Computed values

Task: estimate the r2SCAN+rVV10 result for Bi4Zn2CaSr (No. 107).
Answer: compression modulus 40 GPa

Task: estimate the r2SCAN+rVV10 result for C20H24N6NiO4 (No. 2).
Answer: elastic stiffness constant C45 0.4 GPa, elastic stiffness constant C46 -2.6 GPa and elastic stiffness constant C56 3.1 GPa

Task: estimate the r2SCAN+U result for Fe3As2O16 (No. 1).
Answer: hull distance 139 meV per atom and mass per unit volume 3.35 g/cm³

Task: estimate the r2SCAN+rVV10 result for NdBi (Fm-3m).
Answer: unscreened Drude ħω_p 2.29 eV, lowest plasmon energy 12.51 eV, solar absorptance of an opaque sample 58 %, VLT (10 nm film) 33 % and mean imaginary part of the interband dielectric function from 800 to 2500 nm 13

Task: estimate the DFT-r2SCAN result for MoPt2Ge2Si (Pmc21).
Answer: unscreened Drude ħω_p 3.43 eV, lowest bare plasma energy over all polarisations 2.49 eV, lowest plasmon energy 20.29 eV, solar absorptance of an opaque sample 52 %, VLT (10 nm film) 25 % and spectral width of the hyperbolic regime 0.00 eV

Task: estimate the DFT-r2SCAN result for GaRh4Ti3 (No. 51).
Answer: imaginary dielectric function ε_2 (interband only) at 3 eV 24 and imaginary dielectric function ε_2 (interband only) at 5 eV 12

Task: estimate the DFT-r2SCAN result for PtIrTi6 (No. 200).
Answer: mean atomic volume 15.8 A^3/atom

Task: estimate the DFT-r2SCAN result for TlLu2C (No. 194).
Answer: plasma frequency ω_p 3.38 eV, root-mean-square Fermi velocity 4.94 ×10⁵ m/s, interconnect figure of merit ρλ 32.1 ×10⁻¹⁶ Ω m², lowest plasma frequency ω_p 0.60 eV, maximum plasma energy ħω_p 4.11 eV and best-axis ρλ 22.1 ×10⁻¹⁶ Ω m²